Q: What does GGA-PBEsol give for the Si2N2O(110) surface [Cmc21] (18.8 Å thick)?
A: The mean distance to the nearest neighbour is 1.663 Å, the distance between the film's outermost nuclei is 17.23 Å and the shortest distance between two atoms is 1.608 Å.

Task: estimate the GGA-PBEsol result for a (11-20)-oriented surface of LiRh intermetallic [P-6m2] (3.9 Å thick).
Answer: mean distance to the nearest neighbour 2.556 Å, distance between the film's outermost nuclei 3.080 Å and shortest distance between two atoms 2.400 Å

Q: What does GGA-PBE give for a (010)-oriented surface of tantalum titanium oxide TaTiO4 [Cmmm] (6.8 Å thick)?
A: The mean distance to the nearest neighbour is 1.955 Å, the distance between the film's outermost nuclei is 6.284 Å and the shortest distance between two atoms is 1.916 Å.

Task: estimate the GGA-PBE result for a (010)-oriented surface of hafnium zirconium oxide Hf3ZrO8 [Immm] (6.9 Å thick).
Answer: mean distance to the nearest neighbour 1.996 Å, distance between the film's outermost nuclei 6.370 Å and shortest distance between two atoms 1.919 Å

Q: What does LDA give for the CaMoS2Cl(100) surface [I-4m2] (5.7 Å thick)?
A: The mean distance to the nearest neighbour is 2.397 Å, the distance between the film's outermost nuclei is 6.622 Å and the shortest distance between two atoms is 2.180 Å.

Task: estimate the r²SCAN result for a (10-11)-oriented surface of LaAu2 intermetallic [P6/mmm] (10.8 Å thick).
Answer: mean distance to the nearest neighbour 2.877 Å, distance between the film's outermost nuclei 8.732 Å and shortest distance between two atoms 2.748 Å

Q: What does LDA give for the (111) surface of Al2Ru [Fm-3m] (13.3 Å film)?
A: The mean distance to the nearest neighbour is 2.449 Å, the distance between the film's outermost nuclei is 11.13 Å and the shortest distance between two atoms is 2.420 Å.

Q: What does GGA-PBEsol give for the NaAgClBr(11-20) surface [R3m] (4.1 Å thick)?
A: The mean distance to the nearest neighbour is 2.619 Å, the distance between the film's outermost nuclei is 2.983 Å and the shortest distance between two atoms is 2.601 Å.

Q: What does PBE+D3(BJ) give for a sheet of InSbTe3 [R3m] (2 layers)?
A: The mean distance to the nearest neighbour is 2.980 Å, the height between the outermost atoms is 16.92 Å and the mean spacing of the layers is 9.810 Å.

Q: What does PBE+D3(BJ) give for a sheet of LaZrBr2 [R3m] (3 layers)?
A: The mean distance to the nearest neighbour is 2.914 Å, the height between the outermost atoms is 26.30 Å and the mean spacing of the layers is 9.797 Å.

Q: What does GGA-PBEsol give for the (110) surface of FeNiB [Fmmm] (7.1 Å film)?
A: The mean distance to the nearest neighbour is 2.035 Å, the distance between the film's outermost nuclei is 6.415 Å and the shortest distance between two atoms is 1.936 Å.

Task: estimate the GGA-PBE result for a (100) film of Na2Au3 (about 7 Å thick, with Ni for the outermost Au).
Answer: mean distance to the nearest neighbour 2.635 Å, height between the outermost atoms 4.186 Å and distance from a replaced site to the nearest atom of the rest of the film 2.493 Å